DFT results

GFN1-xTB (tight binding) predicts that AsGa4P2Sb in R3m has a Voigt–Reuss–Hill shear modulus of 23.90 GPa, a polycrystalline Young's modulus (Hill) of 63.53 GPa, an elastic stiffness c11 of 94.23 GPa, an elastic stiffness c12 of 54.48 GPa, an elastic stiffness c13 of 34.78 GPa and an elastic stiffness c33 of 120.5 GPa.
hybrid DFT (HSE06) predicts that a 2D form of ordered Sn0.5Ge0.5Se (both in-plane lattice constants changed by +2.4%) has a calculated band gap of 1.8 eV.
DFT (r2SCAN) predicts that Co5Pd in Cm (FM) (remark: doubtful: it includes the strain energy of another functional's geometry) has a formation enthalpy of 0.0 eV/atom.
DFT (PBE) predicts that β′-AgMg (+3% equibiaxial strain in (001)) has a lowest q = 0 optical phonon frequency ν_opt (minus sign if imaginary) of 180.5 cm^-1.
DFT (PBE) predicts that Na2TaBiO6 in P4/mmm (+2% uniaxial strain along [100], other dimensions held) has a calculated band gap of 0.0 eV.
HSEsol predicts that AsBiGe2Te5 in P3m1 (P3m1 configuration, 40% heteroatomic pairs) has a calculated band gap of 0.4 eV.
PET-MAD-S 1.6 (machine-learned potential) gives CuGa2GeN4 in P-6m2 a Voigt–Reuss–Hill shear modulus of 77.53 GPa, a polycrystalline Young's modulus (Hill) of 205.2 GPa, an elastic stiffness c11 of 359.9 GPa, an elastic stiffness c12 of 223.4 GPa, an elastic stiffness c13 of 94.57 GPa and an elastic stiffness c33 of 265.7 GPa.
PET-OMAD-S (machine-learned potential) gives Ag4HfS4 in I-42m (remark: without LO-TO splitting) a highest Γ-point phonon frequency of 383 cm^-1.
DFT (r2SCAN) predicts that wurtzite AlAs in P63mc (+1.2% biaxial strain in the (10-10) plane) has an E(ε) − E(0) of 3.214 meV atom⁻¹ and a mean in-plane stress σ_∥ (positive = tensile) of 1.858 GPa.
PET-OMAD-S (machine-learned potential) gives Al2C3Hf5 in R-3m (+0.5% equibiaxial strain in (0001)) an E(ε) − E(0) of 0.754 meV atom⁻¹ and a mean in-plane stress σ_∥ (positive = tensile) of 1.541 GPa.
DFT (PBE) gives N4TaTiW2 in P3m1 (at 3 GPa) a cell length a of 3.059 Å, a unit cell dimension c of 12.01 Å, a theoretical density of 11.13 g/cc, a mean nearest-neighbour (NN) spacing of 1.955 Å, a shortest Ta–X distance (X in the first shell) of 1.988 Å and a first-shell Ta bond distance (max.) of 2.104 Å.
RPBE predicts that SrCrO4 in I41/amd has a formation enthalpy of -2.4 eV/atom. Experiment gives SrCrO4 (monoclinic, P21/c) a formation enthalpy of -2.479 eV/atom.